We ran r2SCAN+rVV10 on C7H5O2I (space group P2_1, no. 4) and found that its elastic constant (C46) is -3.0 GPa.